Task: estimate the r²SCAN result for intermetallic Y₂NiBi₂(011̄8) surface in R3m (remark: on the second side of (01−18), next to Ni and Y).
Answer: r²SCAN co-adsorption energy of adjacent H₂ fragments -0.91 eV

Task: estimate the r²SCAN result for AgSO₄ in C2/c.
Answer: ΔH_f -1.0 eV/atom